F on O's site next to F on O's site in α-Al2O3 (R-3c) (charge -1, spin 1/2, about C1 symmetry, nucleus: O with 4 Al at 1.84 to 2.07 Å, 2.98 Å from the atom with the most spin) was studied in DD-PBE0 on HSE06 geometries (remark: this charge is never the stable one), where its ¹⁷O hyperfine coupling (A_xx + A_yy + A_zz)/3 equals -71.4 MHz, its anisotropic ¹⁷O hyperfine coupling constant b (A∥ = a + 2b) equals -8.74 MHz, its e²qQ/h for ¹⁷O equals 3.16 MHz and its spin density integrated over the atom's Voronoi cell equals 0.070 electrons.